First-principles data

B3LYP-D4/C-PCM with 12 explicit outer waters run on dication [Ga(H2NSO3)(H2O)5]²⁺ in water, octahedral, singlet, ligand bound by 1 sulfuryl O; ligand, in any protonation state: sulfamate finished: mean bond length from Ga to the ligand's sulfuryl O = 2.015 Å, mean bond length from Ga to water = 1.995 Å, number of hydrogen bonds donated to the outer waters = 9, number of hydrogen bonds accepted from the outer waters = 3